Sc2PdAl3 (space group P63/mmc, no. 194); r2SCAN; colour parameter L*: 78; a*: -3; b* (CIELAB color): 8; CIE 1976 a,b chroma: 9
La7Ni2Te2 (space group Imm2, no. 44); r2SCAN; Drude plasma frequency: 1.83 eV; v_F,rms: 2.17 ×10⁵ m/s; ρ_0 × λ: 34.4 ×10⁻¹⁶ Ω m²; minimum plasma energy ħω_p: 1.29 eV; highest plasma frequency ω_p in any direction: 2.49 eV; resistivity–mean free path product along the best axis: 20.2 ×10⁻¹⁶ Ω m²